1. Mg2Y2Cu (Ibam): PET-OMat-S (machine-learned potential) shear modulus (Hill average) 16.21 GPa, Young's modulus (Hill average) 43.23 GPa, Poisson's ratio (Hill average) 0.334, longitudinal speed of sound in a polycrystal 4.032 km/s, transverse speed of sound in a polycrystal 2.015 km/s, elastic Debye temperature 232.9 K
2. ZrInSeS(11-20) surface (R3m), 7.2 Å thick layer: hybrid DFT (HSE06) calculated band gap 0.00 eV